- SnSiGeO6 [P1]: GGA-PBE volume 15.2 Å3/atom
- Na3Ag2Cl5 [R-3m]: GGA-PBE volume 22.6 Å3/atom
- W4Cr [R-3m]: GGA-PBE volume 15.4 Å3/atom
- rhombohedral Pb2SeTe [R-3m]: PET-OMAD-S (machine-learned potential) volume 30.9 Å3/atom